DFT results

An O atom (bonded to 2 Ga and 1 Zn; 3.05 Å from the defect) at interstitial H (charge +1; as a hydroxyl; nearest metals Zn at 2.4 Å, Ga at 2.5 Å, Zn at 2.6 Å, Ga at 2.6 Å and Zn at 2.8 Å) in amorphous oxide of Ga and Zn in the atomic ratio 1:5 was studied in DFT (r2SCAN) (remark: not checked against measurements; a learned potential made the glass; without the cell's charged background, about 0.2 eV higher per unit of positive charge; with the core hole its sign may differ), where its initial-state contribution to the O 1s binding energy shift from the average over O atoms in the defect-free film equals 0.78 eV and its initial-state O 1s core-level shift (CLS) from the same atom's binding energy in the pristine structure equals 0.15 eV.
the reaction TiI4* → TiI3* + I* on Al-terminated Al3Ti(110) precovered with 17.1 Al per nm² (1.4 nm² cell) was studied in harmonic transition-state theory on rev-vdW-DF2 (remark: this method missed its lab check on clean surfaces' barriers; an adsorbed state may be short-lived; it may split as it lands; the saddle has no imaginary mode on a rigid slab; may be too fast, as any rise to the separated fragments isn't counted), where its log10 of the forward rate constant in s⁻¹ at 200 °C equals 12.0, its log10 of the forward rate constant in s⁻¹ at 300 °C equals 12.1 and its log10 of the forward rate constant in s⁻¹ at 400 °C equals 12.1.
Within TASK on r2SCAN geometries, BP (F-43m) with Se on 3.12% of the P sites (1.3×10²¹ cm⁻³) (periodic array of neutral dopants, at the undoped r2SCAN lattice, no spin-orbit coupling) (remark: not checked against measurements) is found to have a relative band velocity at EF (doped/undoped, with the dopant-array band-folding correction) of 0.96, a spectral weight of the band crossing EF after unfolding of 91 %, a Se character of the band at the Fermi surface of 4.2 % and a host band weight on the substitution site before doping (at the Fermi surface) of 1.9 %.
Within r2SCAN+rVV10, polar orthorhombic (Pca21) Hf0.5Zr0.5O2 with Tm on 6.25% of the cation sites and compensating vacancies on 1.56% of the O sites (stress-free, one quasi-random Hf15Zr15Tm2O63 cell, lowest unconstrained path found for polarization reversal in 32 formula units) (remark: 4f levels left out) is found to have a transition-state volume per cation of 33.74 Å3 and a calculated band-gap energy (at the transition state) of 4.26 eV.
Within r2SCAN ΔSCF on r2SCAN+rVV10 geometries, a surface Pt atom (bonded to 9 Pt, and to O of the adsorbate; 0.1 Å above the adsorbate-free surface's top heavy atom; one of 3 alike) beside reacted N2O (split into N2 (on Pt) and O (on Pt)) on pristine Pt(111) (θ = 0.94 nm⁻²) (remark: other products may be lower) is found to have a BE(Pt 4f7/2) relative to the Fermi edge with single-line experimental calibration of 71.19 eV, a binding energy offset of the platinum 4f7/2 photoemission peak from the substrate's own peak of 0.13 eV, an initial-state contribution to the Pt 4f7/2 core-level shift relative to the substrate peak of 0.07 eV and a screening component of the substrate-referenced platinum 4f7/2 binding-energy shift of 0.06 eV.
Within DFT (r2SCAN), (Zn, O)-codoped Al0.67Sc0.33N in the layered hexagonal structure (buckling fixed at zero, 8.33% cation and 8.33% anion substitution, respectively) (fully relaxed, single Al28Sc16Zn4N44O4 SQS) (remark: not checked against measurements) is found to have an a of 3.432 Å and a c-axis length of 4.347 Å.
Within DFT (r2SCAN), HfO2 in the polar orthorhombic Pca2_1 structure with Ca replacing 3.12% of the cations and O vacancies on 1.56% (compensating) and 1.56% (uncompensated) of the O sites (fully relaxed, one Hf31CaO62 special quasirandom structure (SQS), single-domain, x_1 along the long axis and x_3 along P, with P referenced to fluorite) (remark: not checked against measurements) is found to have a piezo coefficient d33 of -1.8 pm/V, a piezo coefficient d31 of -2.8 pm/V, a piezo coefficient d32 of -1.8 pm/V, a piezo coefficient d15 of -2.8 pm/V, a piezo coefficient d24 of 6.8 pm/V and a film piezoelectric modulus d33,f under substrate clamping, along c of -3.17 pm/V.
Within LAK on r2SCAN+rVV10 geometries, Te-doped 2H-MoSe2 (P63/mmc) with 2.08% of Se sites substituted (6.7×10²⁰ cm⁻³) (bulk layered structure, periodically repeated neutral impurities, r2SCAN+rVV10 lattice of the pure host, spin-orbit coupling not included) (remark: not checked against measurements) is found to have an energy of the conduction valley at 0.25 of the way from K to H relative to the band edge in the undoped host of 0.172 eV, a Δ energy of the conduction valley 0.25 of the way from K to H above the CBM, doped vs. undoped of 0.028 eV, an Ev − Ev,K (undoped host) of 0.315 eV and a Δ(E_VBM − E_K) of the valence valley at K on doping of -0.010 eV.
Within DD-r2SCAN, indium-site palladium (Pd_In) in zinc-blende indium monophosphide (lowest formation energy configuration for each q) (remark: the spin is unsure) is found to have a defect relaxation volume for q = 0 of -12.0 Å3, a biaxial strain coefficient of the formation energy, (001) plane, tensile strain positive, charge state q = 0 of 48 meV/% and a strain coefficient of the formation energy for uniaxial stress along [110], tension positive, charge state q = 0 of 24 meV/%.
the NH2 adsorbate on a (111) diamond face whose top carbon atoms each carry one hydrogen atom (coverage 1.14 per nm², reacted: NH3 (with H from the surface, unbound)) was studied in r2SCAN+rVV10 (remark: not checked against measurements; other products may be lower), where its energy of reactive adsorption from the gas phase, negative for exothermic adsorption equals -0.66 eV.
Within LC-ωPBE-D3(BJ)/SMD//B3LYP-D4, the attack of OH⁻ on SiF3-OSn(OH)3 (a cluster representing tin silicate) that breaks the Si–O bond in water (explicit solvation by 3 further H2O, 1 mol dm⁻³ etchant, by an associative mechanism) (remark: this method missed its lab check; in ωB97M-V/SMD it lies below a neighboring minimum, so is no barrier from that side; includes the metal's uptake of water; the metal may hold too few waters; forms with a further bridge, which can be much lower, were left out) is found to have a Gibbs free energy of the fourth transition state (H transfer) relative to the separated reactants at 25 °C of -107.1 kJ mol⁻¹.
Within PBEsol on r2SCAN geometries, cadmium diffusion via vacancies in tantalum(IV) carbide in No. 225 (substitutional on the Ta site, paired with a Ta vacancy, chemical potentials limited by the elemental phases or spontaneous vacancy formation, competing compounds neglected) (remark: the same calculation in r2SCAN missed its lab check; an upper bound; diffusion in real samples may be far faster) is found to have an activation energy of diffusion with equilibrium vacancies, Ta-rich of 8.65 eV and an activation energy of diffusion with equilibrium vacancies, C-rich of 8.22 eV.
The complex formed by a hydrogen interstitial and silicon-site carbon (H_i–C_Si) in zinc-blende Si0.5Ge0.5 in No. 216 (an ordered alloy, charge 0, C3v symmetry, local vibrational mode: the 3rd highest of 4, 2-fold degenerate) was studied in DFT (r2SCAN), where its wave number within the harmonic approximation equals 552 cm-1, its harmonic wavenumber for a supercell of 64 lattice sites with single-k-point sampling equals 564 cm-1, its wavenumber ν̃ in the harmonic approximation for ²H on the defect's H site equals 525 cm-1 and its harmonic frequency with ¹³C substituted for ¹²C at the defect C atom equals 533 cm-1.
Within DFT (r2SCAN), the bound Cl–vacancy pair, with the vacancy on the Al site, in Ta2AlC in No. 194 (Cl in 3-fold Ta coordination) is found to have a Bader charge on Cl of -0.87 e and a volume of the Cl atom's Bader basin of 17.8 Å3.
Bi on Al's site in α-Al2O3 in R-3c (charge +2) was studied in hybrid DFT (HSE06), where its on-site force constant of Bi along the softest direction equals 37.3 eV/Å², its Bi self-force constant in the principal direction of intermediate stiffness equals 45.7 eV/Å² and its Bi self-force constant along the stiffest principal axis equals 45.7 eV/Å².
Within DFT (r2SCAN), (100) cleavage through a layer of substitutional Fe on Ti sites in titanium(III) nitride in No. 225 (Fe coverage 2.79 nm⁻², i.e. 1 per 4 surface primitive cells, neutral supercell, 2.12 Å interplanar spacing at the cut, both fracture faces terminated by Ti and N) (remark: not checked against measurements) is found to have a change in the work of rigid separation from the pure host value, per iron atom of -0.23 eV, a σ_max of the rigid traction–separation curve of 30.9 GPa and a relative shift of the maximum traction from the pure-crystal value of -3.6 %.